First-principles data

a single Cr adatom on Pt(100)
functional: GGA-PBEsol
remark: the same calculation in r2SCAN+rVV10 missed its lab check on metal adatoms
E<sub>ad</sub>, free-atom reference (negative for exothermic adsorption): -4.775 eV

single Co adatom on the Mo(110) surface alloy with 25 at.% Zn in the outermost layer
functional: RPBE
remark: the same calculation in r2SCAN+rVV10 missed its lab check on metal adatoms; the added element's arrangement is assumed
E<sub>ad</sub>, free-atom reference (negative for exothermic adsorption): -3.804 eV

one Pt adatom on monolayer MoS<sub>2</sub> stretched biaxially by 3%
functional: r2SCAN+rVV10
remark: this method missed its lab check on metal adatoms
E<sub>ad</sub>, free-atom reference (negative for exothermic adsorption): -3.325 eV

Bi adatom on Ir(100)
functional: GGA-PBEsol
remark: the same calculation in r2SCAN+rVV10 missed its lab check on metal adatoms
E<sub>ad</sub>, free-atom reference (negative for exothermic adsorption): -5.659 eV

a single Mn adatom on bare WC(0001), ending in W
functional: rev-vdW-DF2
remark: the same calculation in r2SCAN+rVV10 missed its lab check on metal adatoms; functionals disagree on its spin
E<sub>ad</sub>, free-atom reference (negative for exothermic adsorption): -3.072 eV

single Co adatom on 1 ML pseudomorphic Ru/Rh(111)
functional: r2SCAN+rVV10
remark: this method missed its lab check on metal adatoms; the program warned about an electronic state; the slab's magnetism may be an artefact; the added element's arrangement is assumed
E<sub>ad</sub>, free-atom reference (negative for exothermic adsorption): -4.218 eV

Zr adatom on Ag(100)
functional: r2SCAN+rVV10
remark: this method missed its lab check on metal adatoms
E<sub>ad</sub>, free-atom reference (negative for exothermic adsorption): -3.310 eV

single In atom on bare low-quartz SiO<sub>2</sub>(0001) whose surface is closed by siloxane bridges
functional: rev-vdW-DF2
remark: the same calculation in r2SCAN+rVV10 missed its lab check on metal adatoms
E<sub>ad</sub>, free-atom reference (negative for exothermic adsorption): -0.266 eV

single Ti atom adsorbed on W(110) at a biaxial strain of −3%
functional: GGA-PBEsol
remark: the same calculation in r2SCAN+rVV10 missed its lab check on metal adatoms
E<sub>ad</sub>, free-atom reference (negative for exothermic adsorption): -5.785 eV

one Au adatom on monolayer WS<sub>2</sub> stretched biaxially by 3%
functional: GGA-PBEsol
remark: the same calculation in r2SCAN+rVV10 missed its lab check on metal adatoms
E<sub>ad</sub>, free-atom reference (negative for exothermic adsorption): -0.933 eV

a single Zr adatom on Nb(110)
functional: r2SCAN+rVV10
remark: this method missed its lab check on metal adatoms
E<sub>ad</sub>, free-atom reference (negative for exothermic adsorption): -5.265 eV

a single W adatom on Cu(111) with a quarter monolayer of N
functional: RPBE
remark: the same calculation in r2SCAN+rVV10 missed its lab check on metal adatoms; the adatom is metastable, as it's lower once it enters or rearranges the surface; the added element's arrangement is assumed
E<sub>ad</sub>, free-atom reference (negative for exothermic adsorption): -9.603 eV

Co adatom on Re(0001)
functional: r2SCAN+rVV10
remark: this method missed its lab check on metal adatoms
E<sub>ad</sub>, free-atom reference (negative for exothermic adsorption): -4.152 eV

isolated Bi atom on a single MoSe<sub>2</sub> layer
functional: r2SCAN+rVV10
remark: this method missed its lab check on metal adatoms
E<sub>ad</sub>, free-atom reference (negative for exothermic adsorption): -0.331 eV

C adatom on Al(110)
functional: r2SCAN+rVV10
remark: not checked against measurements
E<sub>ad</sub>, free-atom reference (negative for exothermic adsorption): -6.718 eV

a single Mo adatom on Ti(0001) under 3% of biaxial compression
functional: GGA-PBEsol
remark: the same calculation in r2SCAN+rVV10 missed its lab check on metal adatoms; probably depends on the cell's size; the program warned about an electronic state; functionals disagree on its spin; the clean slab's structure differs between functionals
E<sub>ad</sub>, free-atom reference (negative for exothermic adsorption): -5.840 eV